amorphous InGaZnO4, H atom (neighbours Ga at 1.59 Å (which has 3 O), In at 2.39 Å (5 O); nearest O at 2.30 and 2.60 Å) at an O vacancy holding one H (charge -1; as H on metal; the missing O was bonded to 1 In, 2 Ga and 1 Zn; nearest metals Ga at 1.8 Å, Ga at 2.1 Å, In at 2.3 Å, Zn at 2.4 Å and In at 3.7 Å); HSE06 on r2SCAN geometries (remark: such values missed their lab check, which had only other elements; a learned potential made the glass; metals trap two of the electrons, and in HSE06 such forms are almost never as stable as charge +1); electric quadrupole coupling constant C_Q of the ²H nucleus 0.069 MHz; asymmetry parameter η of the electric field gradient tensor 0.06
amorphous In2O3, H atom (of a hydroxyl; nearest O at 0.995 and 1.71 Å; its O has In at 2.17 Å (which has 6 O), In at 2.35 Å (6 O)) at interstitial H (charge +1; as a hydroxyl; nearest metals In at 2.4 Å, In at 2.4 Å, In at 2.8 Å, In at 2.9 Å and In at 3.3 Å); DFT (r2SCAN) (remark: such values missed their lab check, which had only other elements; a learned potential made the glass); electric quadrupole coupling constant C_Q of the ²H nucleus 0.206 MHz; asymmetry parameter η of the electric field gradient tensor 0.09
amorphous indium gallium zinc oxide with an atomic ratio of In:Ga:Zn = 2:1:1, H atom (of a hydroxyl; nearest O at 1.012 and 1.56 Å; its O has Ga at 1.89 Å (which has 4 O), Zn at 2.17 Å (5 O), In at 2.19 Å (5 O)) at interstitial H (charge +1; as a hydroxyl; nearest metals Ga at 2.5 Å, In at 2.6 Å, In at 2.6 Å, Zn at 2.8 Å and In at 2.9 Å); HSE06 on r2SCAN geometries (remark: such values missed their lab check, which had only other elements; a learned potential made the glass); electric quadrupole coupling constant C_Q of the ²H nucleus 0.161 MHz; asymmetry parameter η of the electric field gradient tensor 0.05